DFT results

At the r2SCAN level, B at the Σ = 9 (221)[1-10] symmetric tilt grain boundary in fcc Rh (interstitial solute, areal density 1.15 nm⁻²) shows a shortest B-Rh distance of 2.09 Å, a Bader charge of the B solute of 0.17 e and an expansion normal to the boundary, relative to the clean one of 0.05 Å.